Calculated properties

crystal  space group  system  observed  theory  remark  result
monoclinic HfO2  P21/c  Cd on Hf's site, in its lowest form at each charge  -  r2SCAN meta-GGA  not checked against measurements  transition level above valence band (0/-2) 0.45 eV; pressure coefficient of the transition level's height above the valence band (0/-2) 4 meV/GPa; pressure coefficient of the transition level's depth below the conduction band (0/-2) 1 meV/GPa
alpha-Al2O3  R-3c  interstitial O, net spin 2 μB at charge +2 and 1 μB at charge +1  -  HSE06 hybrid DFT  the same atoms are lower as another defect; the spin is unsure  transition level above valence band (+2/+1) 0.12 eV; transition level below conduction band (+2/+1) 8.00 eV
4H-SiC  -  B–vacancy defect pair (B_Si–V_C), on the hexagonal site of C and the quasi-cubic site of Si, net spin 1 μB at charge 0 and 0 μB at charge -1  -  r2SCAN meta-GGA  this method missed its lab check  transition level above valence band (0/-1) 2.31 eV; transition level below conduction band (0/-1) 0.30 eV
alpha-BeO  -  Be-site Hf  -  DD-RSH-CAM  spin-orbit coupling matters here, and is left out; less sure for a partly filled d or f shell; the host's gap may be too wide  transition level above valence band (-1/-3) 9.74 eV; transition level below conduction band (-1/-3) 1.93 eV; transition level above valence band (-3/-4) 9.84 eV; transition level below conduction band (-3/-4) 1.83 eV
sinoite (Si2ON2)  -  H interstitial  -  G₀W₀@r2SCAN + r2SCAN relaxation energies  a lower state may be missing; the host's gap may be too narrow; not converged with the cell's size; not checked against measurements  transition level above valence band (+1/-1) 4.34 eV
h-BN  P63/mmc  O on N's site  BN (h-BN, P63/mmc): defect level below the conduction band = 0.6 eV (for O, donor, O on N site); BN (hexagonal, P63/mmc): defect level below the conduction band = 0.56 eV (for O, donor, O on N site, temperature-dependent resistivity)  DD-RSH-CAM  a charge may not be stable; this method missed its lab check  transition level above valence band (+1/0) 5.53 eV; transition level below conduction band (+1/0) 1.20 eV; transition level above valence band (0/-1) 5.65 eV; transition level below conduction band (0/-1) 1.08 eV
wurtzite AlN  -  C interstitial, net spin 1 μB at charge +1 and 2 μB at charge 0  -  HISS  the spin is unsure; this method missed its lab check  transition level above valence band (+1/0) 3.26 eV; transition level below conduction band (+1/0) 3.36 eV
wurtzite CdSe  P63mc  Cu interstitial  -  HSE06 + a hydrogenic model with r2SCAN's band mass  a lower state may be missing; spin-orbit coupling matters here, and is left out; less sure for a partly filled d or f shell; this method missed its lab check  transition level above valence band (+1/0) 1.57 eV; transition level below conduction band (+1/0) 0.02 eV
B_S point defect in suspended monolayer 1T-SnS2  -  -  -  r2SCAN+rVV10+SOC  the same atoms are lower as another defect; such values missed their lab check  transition level above valence band (+2/+1) 0.03 eV; transition level below conduction band (+2/+1) 1.93 eV; transition level relative to the vacuum level (+2/+1) -7.08 eV; transition level above valence band (+1/-1) 1.16 eV; transition level below conduction band (+1/-1) 0.79 eV; transition level relative to the vacuum level (+1/-1) -5.95 eV
substitutional Cu on the In site in freestanding InSe monolayer  -  -  -  r2SCAN+rVV10+SOC  such values missed their lab check  transition level above valence band (+2/+1) -0.71 eV; transition level below conduction band (+2/+1) 2.76 eV; transition level relative to the vacuum level (+2/+1) -6.95 eV; transition level above valence band (+1/0) 0.00 eV; transition level below conduction band (+1/0) 2.05 eV; transition level relative to the vacuum level (+1/0) -6.24 eV
zircon-type ZrSiO4  -  Zr-site Ir  -  r2SCAN with HSE06 band edges  spin-orbit coupling matters here, and is left out; less sure for a partly filled d or f shell; the host's gap may be too narrow  transition level above valence band (+2/+1) 0.82 eV; transition level below conduction band (+2/+1) 5.63 eV; transition level above valence band (+1/0) 1.93 eV; transition level below conduction band (+1/0) 4.52 eV; transition level above valence band (0/-1) 2.71 eV; transition level below conduction band (0/-1) 3.74 eV
tetragonal TiBaO3  -  Ba-site Fe  -  r2SCAN with HSE06 band edges  the perfect host is probably unstable at 0 K; less sure for a partly filled d or f shell; the host's gap is unsure; this method missed its lab check  transition level above valence band (+2/+1) 1.07 eV; transition level below conduction band (+2/+1) 2.24 eV; transition level above valence band (+1/0) 2.20 eV; transition level below conduction band (+1/0) 1.10 eV
AlIn3As4  P-43m  As-site O, an ordered alloy  -  G₀W₀@r2SCAN + r2SCAN+rVV10 relaxation energies  spin-orbit coupling matters here, and is left out; not converged with the cell's size; not checked against measurements  transition level above valence band (+1/-1) 0.82 eV
c-Si  -  Ag–H defect pair (Ag_Si–H_i), net spin 1 μB at charge -1 and 0 μB at charge -2  -  r2SCAN meta-GGA  one charge would lose its carrier to a band; this level is far from its measurements; this method missed its lab check  transition level above valence band (-1/-2) 0.93 eV; transition level below conduction band (-1/-2) -0.16 eV
zinc-blende AlP  -  Ru interstitial  -  HSE06 hybrid DFT  a lower state may be missing; less sure for a partly filled d or f shell; a charge may not be stable; this method missed its lab check  transition level above valence band (0/-2) 2.17 eV; transition level below conduction band (0/-2) 0.11 eV
WO3  P21/c  O-site H, on the 4e site with 2 W neighbours at a mean 1.91 Å  -  r2SCAN with HSE06 band edges + a hydrogenic model with r2SCAN's band mass  a lower state may be missing; the host's gap is unsure; this method missed its lab check  transition level above valence band (+1/0) 3.09 eV; transition level below conduction band (+1/0) 0.01 eV
Ir substitutional at the Mo site of freestanding single-layer 2H-MoTe2  -  -  -  r2SCAN+rVV10+SOC  such values missed their lab check  transition level above valence band (0/-1) 0.96 eV; transition level below conduction band (0/-1) 0.08 eV; transition level relative to the vacuum level (0/-1) -3.99 eV
zinc-blende GeSi  F-43m  interstitial As  -  G₀W₀@r2SCAN + r2SCAN relaxation energies  a lower state may be missing; not converged with the cell's size; not checked against measurements  transition level above valence band (+1/0) 0.53 eV; transition level above valence band (0/-1) 0.83 eV
Sr interstitial in a-Al2O3  -  mean over cells' lowest sites  -  PBEsol on r2SCAN geometries  not checked against measurements; a learned potential made the glass; charge or spin leaves the guest in some cells; this method may prefer other sites; a charge between them is left out, as it didn't stay on the guest  transition level above valence band (+2/0) 3.36 eV
adsorbed Sb atom (Sb_ad) on free-standing monolayer 1T-HfSe2  -  -  -  rev-vdW-DF2  depends on the cell's size; its spin or shape changed in this method; such values missed their lab check  transition level above valence band (0/-1) 0.67 eV; transition level below conduction band (0/-1) -0.11 eV; transition level relative to the vacuum level (0/-1) -5.02 eV
substitutional C on the Te site in freestanding GaTe monolayer  -  -  -  rev-vdW-DF2  such values missed their lab check  transition level above valence band (+1/0) -0.26 eV; transition level below conduction band (+1/0) 1.72 eV; transition level relative to the vacuum level (+1/0) -5.76 eV; transition level above valence band (0/-1) 0.89 eV; transition level below conduction band (0/-1) 0.56 eV; transition level relative to the vacuum level (0/-1) -4.60 eV
ZrHfO4  P-1  Hf-site Ge, an ordered alloy  -  DD-RSH-CAM  the carriers may be the host's own; a charge may not be stable  transition level above valence band (+2/0) 1.68 eV; transition level below conduction band (+2/0) 4.84 eV
Cu_i in a-SiCN:H ([H] = 21 at.%)  -  mean over cells' lowest sites  -  HSE06 on r2SCAN geometries  not checked against measurements; the glass is a bond-switching model; charge or spin leaves the guest in some cells; the guest binds to a flaw of the glass in some cells  transition level above valence band (+1/0) 1.87 eV
interstitial Mo atom in hydrogenated amorphous carbon (a-C:H) containing 36 at.% H  -  mean over cells' lowest sites  -  r2SCAN+rVV10 on r2SCAN geometries  not checked against measurements; the glass is a bond-switching model; charge or spin leaves the guest in some cells; inside a band  transition level above valence band (+2/+1) -0.96 eV